compound  symmetry  system  theory  remark  result
ordered GeSe₀.₂₅S₀.₇₅  P1̄, No. 2  lithium dopant on a germanium site (LiGe), chemically ordered alloy, 2i site, 3 S neighbors, mean bond length 2.44 Å  DD-RSH-CAM + a hydrogenic model with r2SCAN's band mass  this method missed its lab check  transition level ε(0/-1) measured from the VBM 0.04 eV; transition level ε(0/-1) measured down from the CBM 1.53 eV
m-zirconium(IV) oxide  -  magnesium dopant on a zirconium site (MgZr), spin state with total moment 1 μB for defect charge -1 and 0 μB for defect charge -2  HSE06  one charge is never the lowest (negative U)  transition level ε(-1/-2) measured from the VBM 1.04 eV; transition level ε(-1/-2) measured down from the CBM 4.25 eV
3C-SiC  F-43m  B on C's site, net spin 2 μB at charge +1 and 1 μB at charge 0  HSE06  -  transition level ε(+1/0) measured from the VBM 0.17 eV; transition level ε(+1/0) measured down from the CBM 2.06 eV
HfO2  P42/nmc  interstitial Co  HSE06  a lower state may be missing; less sure for a partly filled d or f shell; the host's gap may be too narrow; this method missed its lab check  transition level ε(+6/+5) measured from the VBM 1.20 eV; transition level ε(+6/+5) measured down from the CBM 5.14 eV; transition level ε(+5/+2) measured from the VBM 2.20 eV; transition level ε(+5/+2) measured down from the CBM 4.14 eV; transition level ε(+2/+1) measured from the VBM 3.30 eV; transition level ε(+2/+1) measured down from the CBM 3.04 eV
bixbyite scandium sesquioxide  -  vacancy on the oxygen sublattice (VO), spin state with total moment 1 μB for defect charge +1 and 0 μB for defect charge 0  HSE06  -  transition level ε(+1/0) measured from the VBM 4.22 eV; transition level ε(+1/0) measured down from the CBM 1.49 eV
c-boron nitride  -  vacancy–beryllium defect pair (VB–BeB), ground-state configuration in each charge state  r2SCAN  the spin is unsure; the pair may not be bound; not checked against measurements  transition level ε(0/-1) measured from the VBM 0.50 eV; pressure coefficient of the (0/-1) charge transition level with respect to the valence band edge -2 meV/GPa; pressure coefficient of the (0/-1) transition level relative to the conduction band, as depth below the CBM 5 meV/GPa
wurtzite beryllium monoxide  P6₃mc, No. 186  hydrogen–lithium defect pair (Hᵢ–Li_Be), ground-state configuration in each charge state  DD-r2SCAN  not checked against measurements  transition level ε(+1/0) measured from the VBM 1.27 eV; pressure coefficient of the (+1/0) charge transition level with respect to the valence band edge -2 meV/GPa; pressure coefficient of the (+1/0) transition level relative to the conduction band, as depth below the CBM 53 meV/GPa
ordered Mg₀.₇₅Cd₀.₂₅Te  P4̄3m, No. 215  titanium dopant on a cadmium site (TiCd), alloy with an ordered atomic arrangement  HSE06  spin-orbit coupling matters here, and is left out; less sure for a partly filled d or f shell; a charge may not be stable; the host's gap may be too narrow; this method missed its lab check  transition level ε(+2/+1) measured from the VBM 0.05 eV; transition level ε(+2/+1) measured down from the CBM 2.70 eV
calcium difluoride (CaF₂)  Fm3̄m, No. 225  selenium dopant on a fluorine site (SeF)  G0W0@r2SCAN + r2SCAN relaxation energies  an unsure finite-size correction; a charge may not be stable; the host's gap may be too narrow; not converged with the cell's size; not checked against measurements  transition level ε(+3/+2) measured from the VBM 4.14 eV
diamond cubic elemental silicon  -  selenium–sulfur defect pair (SeSi–SSi), spin state with total moment 0 μB for defect charge +2 and 1 μB for defect charge +1  HISS  this method missed its lab check  transition level ε(+2/+1) measured from the VBM 1.06 eV; transition level ε(+2/+1) measured down from the CBM 0.36 eV
O interstitial in amorphous InGaZnO₄  -  at a site where it rests at charge 0 as a peroxide ion, with O bonded to Ga at 1.86 Å, and O bonded to Zn at 2.01 Å, In at 2.15 Å  r2SCAN  a learned potential made the glass; not checked against measurements, and a related check on crystals missed; one site in one model; includes a lasting rearrangement of the glass  transition level ε(0/-2) measured from the VBM 0.50 eV
alpha-quartz silicon(IV) oxide  -  boron at an interstitial site (Bᵢ), M_tot = 0 μ_B at q = +1, M_tot = 1 μ_B at q = 0, metastable state at q = 0  HSE06  one charge is never the lowest (negative U)  transition level ε(+1/0) measured from the VBM 6.65 eV; transition level ε(+1/0) measured down from the CBM 1.18 eV
rhombohedral barium metatitanate  -  iron dopant on a titanium site (FeTi)  r2SCAN with HSE06 band edges  less sure for a partly filled d or f shell; a charge may not be stable; the host's gap is unsure; this method missed its lab check  transition level ε(+2/+1) measured from the VBM 0.81 eV; transition level ε(+2/+1) measured down from the CBM 3.15 eV
ordered Mg₀.₅Zn₀.₅Se  P4̄m2, No. 115  vanadium dopant on a magnesium site, alloy with an ordered atomic arrangement  r2SCAN+rVV10 with HSE06 band edges  less sure for a partly filled d or f shell; a charge may not be stable; the host's gap may be too narrow; this method missed its lab check  transition level ε(+2/+1) measured from the VBM 0.07 eV; transition level ε(+2/+1) measured down from the CBM 2.87 eV
C-type dysprosium sesquioxide  -  arsenic dopant on an oxygen site (AsO)  HSE06  a charge may not be stable; an unsure finite-size correction; the carriers may be the host's own; the host's gap may be too narrow; not checked against measurements; 4f levels left out  transition level ε(+7/+5) measured from the VBM 0.20 eV; transition level ε(+7/+5) measured down from the CBM 5.26 eV